Calculated properties

With r²SCAN+rVV10//rev-vdW-DF2, we obtain for the reaction HfCp2(NH)Cl2* → HfCp2Cl2* + NH* on Hf/N-terminated HfN(100) (remark: the same calculation in rev-vdW-DF2 missed its lab check; only an estimate, as no saddle converged) an Ea from the adsorbed reactant of 2.85 eV.

With RPBE//rev-vdW-DF2, we obtain for the dissociation of adsorbed CH3CH(CH2)CH3 into adsorbed CH3C(CH2)CH3 and H on the Al/Ru-terminated RuAl(110) surface an Ea from the adsorbed reactant of 0.13 eV.

Calculations on the reaction IrO(EtCp)* → IrO* + (EtCp)* on Ir(100) with RPBE//rev-vdW-DF2 (remark: an adsorbate's ring lies on the surface, and has nearly left its metal) yield an Ea from the adsorbed reactant of 0.23 eV.

With optB88-vdW//rev-vdW-DF2, we obtain for SiBr2CH3(ads) → SiBrCH3(ads) + Br(ads) on the W(110) surface (remark: the same calculation in rev-vdW-DF2 missed its lab check; further bonds break past the saddle; the top lies below the separated reactants or products) an Ea from the adsorbed reactant of 0.02 eV.

With RPBE//rev-vdW-DF2, we obtain for the Rh(CH2CHCH2)(CO)2* → Rh(CH2CHCH2)(CO)* + CO* step on a mixed Al/Rh-terminated RhAl(110) slab carrying 2.0 co-adsorbed CH2CHCH2 per nm² (supercell area of 1.01 nm²) an Ea from the adsorbed reactant of 0.06 eV, a transition-state energy relative to the gas-phase reactant of -0.65 eV and a difference in gas-referenced transition-state energy between the covered and clean surfaces (covered − clean) of 0.62 eV.

With RPBE//rev-vdW-DF2, we obtain for dissociation of adsorbed HF into F and H on the mixed Al/Ir-terminated (110) surface of IrAl at a precoverage of 11.7 F per nm² (supercell area of 1.02 nm²) (remark: the surface itself rearranges; the layer rearranges into a lower form than its reference; the layer has a lower arrangement that the search missed; counts from the reactant's rearranged layer; the top may be too high, as its layer is in a higher form than the reactant's; may include a further rebuilding of the surface) an Ea from the adsorbed reactant of 0.71 eV.

Calculations on the dissociation of adsorbed SiH2OH into adsorbed SiHOH and H on Mo/Si-terminated tetragonal MoSi2(110) with rev-vdW-DF2 (remark: this method missed its lab check) yield an Ea from the adsorbed reactant of 0.78 eV.

With r²SCAN+rVV10//rev-vdW-DF2, we obtain for the reaction Rh(EtCp)(cod)* → Rh(EtCp)* + cod* on Rh(211) (cod: 1,5-cyclooctadiene) (remark: the same calculation in rev-vdW-DF2 missed its lab check; an adsorbate's ring lies on the surface, and has nearly left its metal; the barrier may be far too high, as the path may not begin at the reactant's lowest pose; DFT didn't follow the whole path; the slab's lower magnetic state isn't used) an Ea from the adsorbed reactant of 0.47 eV.